DFT results

DFT (PBEsol) predicts that YSc$_2$N (R$\bar{3}$m, rhombohedral) has an E$_f$ of -0.97 eV atom⁻¹. DFT (LDA) gives Al3GaSb4 (P-43m) an E$_f$ of -0.15 eV atom⁻¹. DFT (PBEsol) gives Na$_4$Al$_2$Sc$_2$Te$_3$Se$_5$ (Cm, monoclinic) an E$_f$ of -1.10 eV atom⁻¹. PET-OMat-S (machine-learned potential) gives Zn3Se2Te (P63mc) an E$_f$ of -0.61 eV atom⁻¹. vdW-DF3-opt2 predicts that Cs$_2$BaSrTe$_2$F$_2$ (P4mm, tetragonal) has an E$_f$ of -2.16 eV atom⁻¹. DFT (r2SCAN) predicts that Rb$_2$MnHgCl$_6$ (Fm$\bar{3}$m, cubic) (remark: not the ground state) has an E$_f$ of -1.65 eV atom⁻¹. MACE-MPA-0 (machine-learned potential) gives Ru16SiGe (C2/m) an E$_f$ of 0.04 eV atom⁻¹. PBEsol+D3 predicts that KAuSeS (I4/m, tetragonal) (remark: doubtful: it includes the strain energy of another functional's geometry) has an E$_f$ of -0.56 eV atom⁻¹. DFT (LDA) gives Ca$_6$ZnGa (I4/mmm, tetragonal) (remark: doubtful: it includes the strain energy of another functional's geometry) an E$_f$ of -0.18 eV atom⁻¹. DFT (LDA) gives Ti$_3$VN$_4$ (Pm$\bar{3}$m, cubic) (remark: doubtful) an E$_f$ of -1.99 eV atom⁻¹. hybrid DFT (HSE06) predicts that InAl$_4$P$_4$As (R3m, rhombohedral) has an E$_f$ of -0.61 eV atom⁻¹. r2SCAN+SOC gives Hf$_2$Zn$_2$Ga (Cmmm, orthorhombic) an E$_f$ of -0.34 eV atom⁻¹.